gaseous MoFCl3⁻, quartet, anion of: trichlorofluoromolybdenum by r²SCAN-D4//ωB97X-D3(BJ) (remark: the doublet is spin-contaminated, so the true gap may differ much) => electronic energy difference E(doublet) − E(quartet) 0.50 eV
gaseous Zr(SH), name: (sulfanyl)zirconium by B2GP-PLYP-D3(BJ)//ωB97X-D3(BJ) (remark: the doublet is spin-contaminated, so the true gap may differ much; a ground state's spin is unsure; the neutral has a lower form) => electronic energy difference E(doublet) − E(quartet) 0.05 eV
gaseous WO(OH), name: hydroxooxotungsten by PBE0-D3(BJ)//ωB97X-D3(BJ) (remark: the doublet is spin-contaminated, so the true gap may differ much) => electronic energy difference E(doublet) − E(quartet) 0.46 eV
gaseous Mo(NtBu)(NMe2), name: (tert-butylimido)(dimethylamido)molybdenum by PBE0-D3(BJ)//ωB97X-D3(BJ) (remark: the doublet is spin-contaminated, so the true gap may differ much) => electronic energy difference E(doublet) − E(quartet) 0.62 eV
gaseous NiO(OH), name: hydroxooxonickel by ωB97M-V//ωB97X-D3(BJ) (remark: the doublet is spin-contaminated, so the true gap may differ much) => electronic energy difference E(doublet) − E(quartet) 0.20 eV
gaseous Ni(OMe)2⁺, quartet, cation of: dimethoxonickel by r²SCAN-D4//ωB97X-D3(BJ) (remark: the doublet is spin-contaminated, so the true gap may differ much; a ground state's spin is unsure) => electronic energy difference E(doublet) − E(quartet) 0.22 eV
gaseous NiF3, name: nickel trifluoride by B2GP-PLYP-D3(BJ)//ωB97X-D3(BJ) (remark: an electronic state is unsure) => electronic energy difference E(doublet) − E(quartet) 0.54 eV
gaseous TaMe⁺, quartet, cation of: methyltantalum by r²SCAN-D4//ωB97X-D3(BJ) (remark: the doublet is spin-contaminated, so the true gap may differ much) => electronic energy difference E(doublet) − E(quartet) 0.31 eV
gaseous NbOBr⁻, quartet, anion of: bromooxoniobium by r²SCAN-D4//ωB97X-D3(BJ) (remark: the doublet is spin-contaminated, so the true gap may differ much) => electronic energy difference E(doublet) − E(quartet) 0.37 eV
gaseous Co(acac)⁻, quartet, anion of: (acetylacetonato)cobalt by B2GP-PLYP-D3(BJ)//ωB97X-D3(BJ) (remark: the doublet is spin-contaminated, so the true gap may differ much) => electronic energy difference E(doublet) − E(quartet) 0.61 eV
gaseous RhOI⁺, quartet, cation of: iodooxorhodium by PBE0-D3(BJ)//ωB97X-D3(BJ) (remark: the doublet is spin-contaminated, so the true gap may differ much; a ground state's spin is unsure) => electronic energy difference E(doublet) − E(quartet) 0.07 eV
gaseous MoCl2Br2⁻, quartet, anion of: dibromodichloromolybdenum by PBE0-D3(BJ)//ωB97X-D3(BJ) (remark: the doublet is spin-contaminated, so the true gap may differ much) => electronic energy difference E(doublet) − E(quartet) 0.50 eV
gaseous RuCl3(OH)⁻, quartet, anion of: trichloro(hydroxo)ruthenium by r²SCAN-D4//ωB97X-D3(BJ) => electronic energy difference E(doublet) − E(quartet) 0.62 eV
gaseous Re(O)H⁻, quartet, anion of: hydridooxorhenium by B2GP-PLYP-D3(BJ)//ωB97X-D3(BJ) (remark: the doublet is spin-contaminated, so the true gap may differ much) => electronic energy difference E(doublet) − E(quartet) 0.06 eV
gaseous Fe(acac)2⁻, quartet, anion of: bis(acetylacetonato)iron by PBE0-D3(BJ)//ωB97X-D3(BJ) (remark: the doublet is spin-contaminated, so the true gap may differ much) => electronic energy difference E(doublet) − E(quartet) 0.49 eV
gaseous MoF3(NH2)⁻, quartet, anion of: amidotrifluoromolybdenum by B2GP-PLYP-D3(BJ)//ωB97X-D3(BJ) (remark: the doublet is spin-contaminated, so the true gap may differ much) => electronic energy difference E(doublet) − E(quartet) 0.33 eV